DFT results

Within GGA-PBE, the (110) surface of C49 HfSi2 (Cmcm) (3.6 Å film) (remark: doubtful) is found to have a density of states within about 0.2 eV of the Fermi level of 0.661 states/eV per atom.
A (100)-oriented surface of TiTaGe2Si2 (C2, no. 5) (4.2 Å thick film) was studied in GGA-PBE, where its density of states within about 0.2 eV of the Fermi level equals 0.474 states/eV per atom.
Within GGA-PBE, a (001)-oriented surface of K2NiF4-type Ba2RuO4 (20.4 Å thick film) is found to have a density of states within about 0.2 eV of the Fermi level of 0.488 states/eV per atom, a spin polarisation near the Fermi level of -18.98 % and a largest spin moment on one atom of 0.920 μB.
Within GGA-PBEsol, a (100)-oriented film of HfSi (roughly 14 angstroms thick) is found to have a density of states within about 0.2 eV of the Fermi level of 0.504 states/eV per atom.
Within rVV10, a (110)-oriented surface of zinc-blende TlBi (19.4 Å thick film) (remark: doubtful: the cells may differ in a second way, such as a distortion that only some of them made, so their differences needn't come from the stated change) is found to have a density of states within about 0.2 eV of the Fermi level of 0.209 states/eV per atom.
Within GGA-PBEsol, the (100) surface of Fe2CoNi (I-4m2) (6.9 Å film) is found to have a density of states within about 0.2 eV of the Fermi level of 1.065 states/eV per atom, a spin polarisation near the Fermi level of -64.13 % and a largest spin moment on one atom of 2.852 μB.
The (100) surface of NbTa (Cmmm) (9.8 Å film) was studied in GGA-PBEsol, where its density of states within about 0.2 eV of the Fermi level equals 0.902 states/eV per atom.
NbRuCoAl (P4mm, no. 99) was studied in GGA-PBEsol, where its density of states within about 0.2 eV of the Fermi level equals 0.715 states/eV per atom and its mean Fermi velocity equals 2.923 10⁵ m/s.